With r²SCAN with HSE06 band edges, we obtain for an Y-on-Al antisite in YAl3N4 (space group #8) (2a position (0.24, 0, 0.89), optimal growth conditions for forming this defect) a formation energy at the VBM for charge state 0 of 0.30 eV and a formation energy at the VBM for charge state -1 of 4.49 eV. With r²SCAN with HSE06 band edges, we obtain for substitutional Al on the Mg site in CaMgP2O7 (space group #2) (remark: further charges may be stable) a number of singly occupied orbitals in the +1 charge state of 0.00 and a number of singly occupied orbitals in the 0 charge state of 1.